{"formula": "L21 Ni2VAl", "case": "(110) surface plane, top layer Ni2VAl, then Ni2VAl", "xc": "r²SCAN", "work function [eV]": 4.6}
{"formula": "DyMoB4", "sg": "Pbam", "case": "(211) surface, ending in DyMoB4 over DyMoB4", "xc": "r²SCAN", "work function [eV]": 4.0}
{"formula": "H-phase Ti2CS", "case": "(0001) surface plane, top layer half a layer of S, then Ti", "xc": "r²SCAN", "work function [eV]": 5.2}
{"formula": "tetragonal CaBi2O6", "sg": "P42/mnm, #136", "case": "(001) surface plane, top layer half a layer of CaO2, then Bi", "xc": "r²SCAN", "work function [eV]": 4.5}
{"formula": "hexagonal iron germanide", "sg": "P6/mmm, #191", "case": "(10-11) surface plane, top layer half a layer of Fe, then Ge", "xc": "r²SCAN", "work function [eV]": 4.3}
{"formula": "triclinic Mo3S4", "sg": "P-1, #2", "case": "(010) surface plane, top layer S, then S, 2 Mo and 2 Mo", "xc": "r²SCAN", "work function [eV]": 4.9}
{"formula": "cubic TaW7", "sg": "Im-3m, #229", "case": "(211) surface plane, top layer 4 W, then TaW3", "xc": "r²SCAN", "work function [eV]": 4.3}
{"formula": "MgNi6Si6", "sg": "P6/mmm", "case": "(10-11) surface, ending in Si over 3 Ni", "xc": "r²SCAN", "work function [eV]": 5.1}